Calculated properties

Formula  System  Theory  Remark  Result
three-step thermal ALD of NiSi with Ni(CO)₄, SiHCl₃ and H₂ pulses, in that order, on NiSi(111) with mixed Ni–Si termination  doses: 10 Pa for 2 s then 100 Pa for 10 s then 100 Pa for 10 s, with 5 s purges  a mean-field microkinetic model on optB88-vdW//rev-vdW-DF2 (worse than guessing on published processes)  this model missed its lab check; growth from the precursor alone may be false; the model has no sink for the precursor's carbon, so any that stays limits growth; no growth of NiSi, with solid C favoured; that may be false, as this functional puts deposition too far uphill; not yet steady  net growth per cycle (GPC) of Ni at 200 °C 0.011 atoms/nm²; net growth per cycle (GPC) of Si at 200 °C 0.00 atoms/nm²
thermal atomic layer deposition of nickel on Ni(111) from Ni(dmap)2, NH₃ and H₂ dosed in that order  doses: 10 Pa for 2 s then 100 Pa for 10 s then 100 Pa for 10 s, with 5 s purges, dmap: 1-dimethylamino-2-propoxide  a mean-field microkinetic model on RPBE//rev-vdW-DF2 (worse than guessing on published processes)  this model missed its lab check; the model has no sink for the precursor's carbon, so any that stays limits growth; no growth of Ni; that may be false, as this functional puts deposition too far uphill  net growth per cycle (GPC) of Ni at 100 °C 0.00 atoms/nm²; net growth per cycle (GPC) of Ni at 200 °C 0.00 atoms/nm²; net growth per cycle (GPC) of Ni at 300 °C 0.00 atoms/nm²; net growth per cycle (GPC) of Ni at 400 °C 0.00 atoms/nm²